Computed values

- trigonal NiIrRu2 [P3m1]: MACE-MPA-0 (machine-learned potential) enthalpy of formation 0.05 eV per atom
- NbTaC2 [P4/nmm]: GGA-PBEsol volume per atom 11.0 A^3/atom
- cubic tin (Sn) [Fm-3m]: revPBE (remark: doubtful: it includes the strain energy of another functional's geometry) ΔE with respect to the β-tin structure 19.20 meV/atom
- hexagonal close-packed osmium: GGA-PBE (ρλ)_ab 6.489 10⁻¹⁶ Ω m², ρλ figure of merit for c-axis transport 4.384 10⁻¹⁶ Ω m²